First-principles data

Q: What does rev-vdW-DF2 give for Nb adatom on a freestanding 2H-WS$_{2}$ monolayer (remark: the same atoms are lower as another defect; such values missed their lab check)?
A: The (+1/0) level relative to the valence band maximum is 0.70 eV, the (+1/0) level's depth below the conduction band minimum is 1.16 eV, the ε(+1/0) − E$_{vac}$ is -5.23 eV, the (0/-1) level relative to the valence band maximum is 2.06 eV, the (0/-1) level's depth below the conduction band minimum is -0.19 eV and the ε(0/-1) − E$_{vac}$ is -3.87 eV.

Q: What does DD-RSH-CAM give for an interstitial Cu atom in Mg1 O2 Zn1 (Pmc2$_{1}$, orthorhombic) (an ordered alloy) (remark: a lower state may be missing; less sure for a partly filled d or f shell; the host's gap may be too wide; this method missed its lab check)?
A: The (+2/+1) level relative to the valence band maximum is 3.32 eV and the (+2/+1) level's depth below the conduction band minimum is 2.42 eV.